DFT results

r2SCAN run on amorphous Ga-Zn oxide (Ga:Zn = 5:1), O atom (bonded to 1 Ga and 2 Zn; 3.21 Å from the defect) at an O vacancy (charge 0; the missing O was bonded to 3 Ga; nearest metals Ga at 1.5 Å, Ga at 1.8 Å, Ga at 2.4 Å, Zn at 3.2 Å and Ga at 3.5 Å) (remark: such values missed their lab check; a learned potential made the glass) finished: ¹⁷O NMR quadrupolar coupling parameter C_Q = 5.92 MHz, quadrupolar asymmetry = 0.38
r2SCAN ΔSCF on r2SCAN+rVV10 geometries run on β-Si3N4(0001) with 6.0 OH and 6.0 NH per nm², Zr atom (in C11H24N3Zr; bonded to 3 N and 5 C, and to O of the surface) of reacted ZrCp(NMe2)3 (turned into C11H24N3Zr (with H from the slab, on O)), coverage 0.67 per nm² (remark: not checked against measurements; the surface is metastable, as it has a lower form; other products may be lower; less sure for a transition metal in a compound) finished: core-electron binding-energy shift, Zr 3d5/2, relative to Zr bonded to 3 N and 5 C in ZrCp(NMe2)3 gas = 0.62 eV, initial-state part of the Zr 3d5/2 shift (relative to Zr bonded to 3 N and 5 C in gaseous ZrCp(NMe2)3) = 1.41 eV, final-state (screening) part of the Zr 3d5/2 shift (relative to Zr bonded to 3 N and 5 C in gaseous ZrCp(NMe2)3) = -0.79 eV
r2SCAN+rVV10 run on clean Ru(0001), Al atom (bonded to C and 2 Cl, and to 3 Ru of the surface) of intact adsorbed AlMeCl2, adsorbed at an areal density of 0.99/nm² (remark: at best metastable, as a reacted form is lower) finished: bonded Al–C distance = 1.95 Å, smallest bond length d(Al–Cl) = 2.30 Å, longest Al–Cl bond = 2.31 Å, shortest Al–Ru bond length to the surface = 2.54 Å, d_max(Al–Ru) to the surface = 2.89 Å, Δz above the uppermost heavy atom of the adsorbate-free surface = 2.2 Å
r2SCAN-D4/SMD//B3LYP-D4 run on the aqueous cleavage of the Si-Ge bond of Si(GeH3)(SiH3)(OH)-GeH3 (a cluster model of SiGe) by HF2⁻, 3 further explicit waters, etchant at 1 mol/L, associative path (remark: this method missed its lab check; the change with temperature is unreliable; ωB97M-V's barriers for Ge and SiGe are far above those from measured etch rates) finished: log10 of the Eyring rate constant per bond (s⁻¹) at 80 °C and 1 M etchant = 3.0
RPBE run on single Sn adatom at a square-microfacet (A-type) step on the Co(0001) surface finished: ΔE(terrace → step foot) = -0.606 eV
ωB97M-V/SMD//B3LYP-D4 run on cleavage of the Si–N bond of the silicon nitride cluster model Si(NHSiH₃)₂(NH₂)-NH₂ by H₃PO₄ in aqueous solution, microsolvated by 3 extra waters, 1 mol/L etchant, associative route (remark: this method missed its lab check; no saddle was found, so a constrained structure stands in for it) finished: G(TS1) − G(separated reactants) for Si–O formation at 25 °C = 12.5 kJ mol⁻¹
r2SCAN with HSE06 band edges run on hexagonal La2O3 (P-3m1), Ca on La's site, in the growth that favours it most, with chemical potentials relative to the elements of -5.31 eV for Ca and -7.53 eV for La (remark: not checked against measurements) finished: E_form at the VBM (q = +1) = 0.40 eV, E_form at the VBM (q = -1) = 2.42 eV, formation energy with the Fermi level at midgap = -0.22 eV
HSE06 ΔSCF on r2SCAN+rVV10 geometries run on bare bixbyite In2O3(111), surface In atom (bonded to 5 O, and to S of the adsorbate; 1.2 Å below the adsorbate-free surface's top heavy atom) beside intact adsorbed EtSH, coverage 0.56 per nm² (remark: its lab check passed, but had no case like this; its calibration, in a metal, may not carry over; at best metastable, as a reacted form is lower) finished: In 3d5/2 BE (vs. E_vac of the adsorbate-free surface, one-point calibration to experiment) = 449.63 eV
HSE06 run on c-boron arsenide, As-Si pair (As_B–Si_B), lowest formation energy configuration for each q (remark: not checked against measurements) finished: defect level E(0/-1) − Ev, hydrostatic strain with ΔV/V₀ = -1.5% = 1.571 eV, defect level E(0/-1) − Ev, hydrostatic strain with ΔV/V₀ = +1.5% = 1.570 eV, Ev-referenced 0/-1 charge-state transition energy at -2% biaxial strain in the (001) plane, most favourable orientation = 1.471 eV, Ev-referenced 0/-1 charge-state transition energy at +2% biaxial strain in the (001) plane, most favourable orientation = 1.369 eV, (0/-1) charge transition level above the VBM at -1% strain under uniaxial stress along [110], most favorable defect orientation = 1.537 eV, (0/-1) charge transition level above the VBM at +1% strain under uniaxial stress along [110], most favorable defect orientation = 1.537 eV
r2SCAN on HSE06 geometries run on w-aluminum nitride, Ca-Ti pair (Ca_Al–Ti_Al), charge +1, spin 1/2, about C1 symmetry, nucleus: N with 4 Al at 1.85 to 1.90 Å, 2.77 Å from the atom with the most spin finished: ¹⁴N nuclear quadrupole coupling constant = -0.11 MHz, spin density integrated over the atom's Voronoi cell = 0.070 electrons
r2SCAN+rVV10 with HSE06 band edges run on Mg3CdTe4 (P-43m), Ni on Mg's site, an ordered alloy (remark: spin-orbit coupling matters here, and is left out; less sure for a partly filled d or f shell; the host's gap may be too narrow; this method missed its lab check) finished: (0/+) thermodynamic transition level above the valence band edge = 0.39 eV, (0/+) thermodynamic transition level below the conduction band edge = 2.36 eV, (−/0) thermodynamic transition level above the valence band edge = 1.84 eV, (−/0) thermodynamic transition level below the conduction band edge = 0.91 eV
optB88-vdW//rev-vdW-DF2 run on Co(CO)₄* on CoSi₂(111) (Si-terminated) with 8.1 H per nm² pre-adsorbed, supercell area of 1.12 nm² (remark: the same calculation in rev-vdW-DF2 missed its lab check on clean surfaces; the layer has a lower arrangement that the search missed) finished: chemisorption or physisorption energy (negative if bound) = -1.84 eV, change in adsorption energy relative to the clean surface (positive = weaker binding) = -0.03 eV